{"compound": "WMo2Se4Te2", "system": "ultrathin sheet", "method": "HSE12", "remark": "doubtful", "IP [eV]": 5.95}
{"compound": "Pt12PdIn3", "space_group": "P4/mmm, no. 123", "method": "LDA", "electronic density of states near the Fermi level (within about 0.4 eV) [states/eV per atom]": 0.847}
{"compound": "MgBeZnTe3", "space_group": "P3m1", "system": "(11-20) surface, 8.5 Å film", "method": "HSE06", "electron affinity χ [eV]": 2.94}
{"compound": "LuCu6O8", "space_group": "I4/mmm, no. 139", "method": "HSE06", "electronic density of states near the Fermi level (within about 0.4 eV) [states/eV per atom]": 0.329}
{"compound": "Ba2BiI", "space_group": "R-3m, no. 166", "method": "r2SCAN-L", "hole eff. mass (directional harmonic avg.) [mₑ]": 0.648}
{"compound": "Hf2AgCu(110)", "space_group": "P4mm, no. 99", "system": "film thickness 7.0 Å", "method": "r2SCAN+SOC", "calculated energy gap [eV]": 0.00}
{"compound": "cadmium tin arsenide (CdSnAs2)", "space_group": "P-4m2, no. 115", "system": "neutral Cd antisite on the As site (Cd_As), 32-atom host supercell, chemical potentials taken from the elemental phases", "method": "HSE06", "remark": "doubtful: it includes the strain energy of another functional's geometry", "formation energy E_f [eV]": 1.64}
{"compound": "LiScPdSn", "space_group": "F-43m, no. 216", "system": "Tl at the Sn position (Tl_Sn), on 1 of 8 sublattice sites", "method": "r2SCAN-L", "remark": "doubtful: the cell isn't fully relaxed", "substitutional energy [eV]": 1.16}
{"compound": "ZrRhZnIn", "space_group": "F-43m", "method": "r2SCAN+SOC", "electronic density of states near the Fermi level (within about 0.2 eV) [states/eV per atom]": 0.406, "Fermi-surface average of vF [10⁵ m/s]": 2.821}
{"compound": "Ba2LaTaO6", "space_group": "R-3, no. 148", "system": "Sc at the La position (Sc_La), on 1 of 4 sublattice sites", "method": "RS-DDH", "calculated largest spacing between adjacent energy levels near the Fermi level [eV]": 5.370, "calculated energy separation between the highest filled and lowest empty states [eV]": 5.370}
{"compound": "ScAsSe", "space_group": "Pnma, no. 62", "method": "PET-OMAD-S (machine-learned potential)", "G_Hill [GPa]": 58.59, "aggregate Young's modulus Y (VRH) [GPa]": 143.5, "νH": 0.225, "polycrystalline longitudinal elastic wave velocity vl [km s⁻¹]": 5.344, "S-wave velocity of the polycrystalline material [km s⁻¹]": 3.184, "ΘD (elastic) [K]": 392.9}
{"compound": "CeAgCd2", "space_group": "Fm-3m", "system": "(110) surface, 5.0 Å film", "method": "r²SCAN", "work function φ [eV]": 3.59}